First-principles data

Y3Zn2Si3 (space group Cmcm) by DFT-r2SCAN => interband imaginary permittivity ε″ at 0.5 eV 51, interband imaginary permittivity ε″ at 0.75 eV 40, interband imaginary permittivity ε″ at 1 eV 22, interband imaginary permittivity ε″ at 1.25 eV 15, interband imaginary permittivity ε″ at 1.5 eV 15, interband imaginary permittivity ε″ at 2 eV 15
Li3Mg2MoO6 (space group C2/m) by DFT-HSE06 => calculated smallest direct gap 2.03 eV
V3Au (space group Cmmm) by DFT-r2SCAN => wavelength of the dip in reflectivity 480 nm, reflectance at the dip minimum 55 %
V3Ni12Al (space group P-6m2) by DFT-r2SCAN => V 3d orbital occupancy per atom 3.9, centre of gravity of the occupied V 3d states with respect to the Fermi energy -2.91 eV, Ni 3d orbital occupancy per atom 8.8, centre of gravity of the occupied Ni 3d states with respect to the Fermi energy -2.48 eV, Al 3p orbital occupancy per atom 2.6, centre of gravity of the occupied Al 3p states with respect to the Fermi energy -4.61 eV